Calculated properties

MgBeSi2As4 (space group I-4); r2SCAN+rVV10+SOC; average electron effective mass 0.38 m0
Sr2F2ClBr (space group P4mm); PBEsol; average electron effective mass 0.52 m0
ordered In0.25Ga0.25Al0.5Sb (space group P-4m2); PBEsol (remark: doubtful); average electron effective mass 0.04 m0
ordered K0.5Li0.5BeSb (space group P-3m1); PBEsol; average electron effective mass 0.40 m0
Ag4LiI5 (space group R-3m); PBEsol; average electron effective mass 0.31 m0
Rb3LuBr6 (space group R-3); r2SCAN; average electron effective mass 0.41 m0
Na2PbGeTe2Se2 (space group Fmm2); r2SCAN; average electron effective mass 0.44 m0
Fr3OI (space group P6_3/mmc); r2SCAN+D3(BJ)-ATM; average electron effective mass 0.27 m0
ZnSb2Se (space group R3m); HSE06+D3(BJ); average electron effective mass 0.21 m0
Sr3Sc2Cu2O5Te2 (space group I4/mmm); PBEsol; average electron effective mass 0.34 m0
CsSiTe3 (space group P-1); PBEsol; average electron effective mass 0.45 m0
ordered Ba0.5Sr0.5MgSe0.5S1.5 (space group Pmm2); r2SCAN+D3(BJ); average electron effective mass 0.47 m0
RbKAgRhH6 (space group P3m1); r2SCAN+D3(BJ)-ATM+SOC; average electron effective mass 0.71 m0
Ca2PtO4 (space group Pbam); PBEsol; average electron effective mass 0.99 m0
ordered CoIrSb2Te0.5Se1.5 (space group P1); PBEsol; average electron effective mass 0.42 m0
YInAl2N4 (space group I-4); MS1; average electron effective mass 0.25 m0